rev-vdW-DF2//r2SCAN+rVV10 predicts that the reaction Ru(dmbd)(CO)3 → Ru(dmbd)(CO)2* + CO (Ru(dmbd)(CO)3 = tricarbonyl(2,3-dimethylbutadiene)ruthenium) on a-TiO₂ with an OH site density of 4.1 sites/nm² (1.46 nm² cell) (remark: r2SCAN+rVV10 missed its lab check on barriers; one patch of a glass that a learned potential made) has an activation energy from the adsorbed state of 1.74 eV and a transition-state energy relative to the separated reactants of 0.92 eV.
HSE06-D3(BJ)//r2SCAN+rVV10 with a CCSD(T) cluster correction gives the etch step (*O)2SiCl2 + HF(g) → (*O)SiCl2F + *OH (HF breaking the Si-O back bond) on hydroxylated α-quartz SiO₂(0001) (9.7 geminal silanols/nm²) (1.44 nm² cell) (remark: r2SCAN+rVV10 missed its lab check on barriers) an activation barrier relative to the adsorbed reactants of 1.76 eV, a transition-state energy relative to the separated reactants of 1.34 eV and a reverse barrier of 1.18 eV.
ωB97X-D3(BJ) gives gaseous Si(SiMe3)F3⁻ (doublet, anion of: trifluoro(trimethylsilyl)silane) (remark: the ion is at best metastable) a largest F-Si-Si angle (at the central atom) of 161 degrees.
r²SCAN predicts that interstitial H next to interstitial H in HfZrO4 (space group Pc) (polar orthorhombic phase, Hf and Zr in alternate (001) planes, charge 0) has a Bader partial charge q on one oxygen atom lying 2.0 Å from the defect center of -1.32 e, a Bader partial charge q on one oxygen atom lying 2.1 Å from the defect center of -1.33 e, a Bader partial charge q on one zirconium atom lying 2.2 Å from the defect center of 2.65 e, an average Bader charge of 3 O atoms 2.3 Å from the defect center of -1.34 e, an average Bader charge of 2 O atoms 2.6 Å from the defect center of -1.33 e and an average Bader charge of 2 Hf atoms 2.6 Å from the defect center of 2.65 e.
GGA-PBEsol predicts that supported Co_3 cluster on bare β-phase Mo₂N(001) (remark: the same calculation in r2SCAN+rVV10 missed its lab check; reactions weren't searched for, so a lower one may exist) has a relative energy of the surface-bond-cleaving geometry versus the lowest-lying intact geometry of -0.83 eV.
ωB97X-D3(BJ) predicts that the gas-phase reaction HF + SiCl(OSiH3)3 → HCl + SiF(OSiH3)3 (second reactant: a molecular model of a chloride; surface modeled: silica) has a molar reaction entropy ΔrS at T = 298 K and p = 1 bar of -16.2 J/(mol K) and a change in zero-point energy on reaction of -2.4 kJ/mol.
r²SCAN predicts that Zn replacing Si (Zn_Si) in zinc-blende Ge₀.₅Si₀.₅ (ordered model, charge -2) has an onsite force constant Φii of the zinc atom along any direction of 9.0 eV/Å².
rev-vdW-DF2//r2SCAN+rVV10 gives the reaction Cl* + H* → HCl(g) (recombinative desorption) with one atom from each of two neighbouring top atoms that aren't dimerised (GeH-Cl and GeH-H) on otherwise hydrogen-terminated Si(001) 2x1 surface (2.36 nm² cell) (remark: r2SCAN+rVV10 missed its lab check on barriers; a higher saddle may lie on the way; a lower path may exist; the surface rearranged as it relaxed) an activation barrier of 1.54 eV and a backward barrier from the adsorbed products of 1.25 eV.
r2SCAN-D4//ωB97X-D3(BJ) gives the gas-phase dissociative ionization e⁻ + SiH2(OtBu) → SiH(OtBu)⁺ + H + 2 e⁻ (remark: not checked against measurements) a 0 K thermochemical threshold energy of 10.31 eV.
r²SCAN predicts that an In atom (bonded to 4 O; to 5 O without the defect; 2.48 Å from the defect) at an O vacancy (charge +2; the missing O was bonded to 2 In, 1 Ga and 1 Zn; nearest metals In at 2.4 Å, In at 2.5 Å, Zn at 2.5 Å, Ga at 2.9 Å and Ga at 3.4 Å) in a-InGaZnO₄ (cooling rate 3 K/ps) (remark: not checked against measurements; a learned potential made the glass; without the cell's charged background, about 0.2 eV higher per unit of positive charge; with the core hole its sign may differ) has an In 1s binding energy shift in the initial-state approximation, relative to the In mean in the pristine film of 0.37 eV and an initial-state In 1s core-level binding energy shift relative to the same atom in the defect-free structure of 0.35 eV.
ωB97M-V//ωB97X-D3(BJ) gives gaseous BMe2Cl (name: chlorodimethylborane) a Cl 3p character of the vertically ionized orbital of 58 %, a C 2p character of the vertically ionized orbital of 30 % and a root-mean-square orbital radius r_rms of the electron removed by vertical ionization of 1.8 Å.
LAK on r2SCAN geometries predicts that an O atom (neighbours Ga at 1.82 Å (which has 4 O), Zn at 1.89 Å (4 O), Zn at 1.92 Å (3 O); 2.69 Å from the defect) at interstitial H (charge 0; as H on metal; nearest metals Zn at 1.6 Å, Zn at 2.1 Å, Zn at 2.8 Å, Zn at 3.2 Å and In at 3.3 Å) in In-Ga-Zn oxide (amorphous, 1:1:2 metal atomic ratio) (remark: a learned potential made the glass; the structure isn't a minimum in HSE06; this form is never the stable one in HSE06) has a ¹⁷O isotropic hyperfine coupling constant of -48.0 MHz, a smallest-magnitude principal value of the ¹⁷O hyperfine tensor of -35.5 MHz, an oxygen-17 principal hyperfine parameter A of intermediate magnitude of -35.6 MHz and a ¹⁷O HFC tensor principal value of greatest magnitude of -72.9 MHz.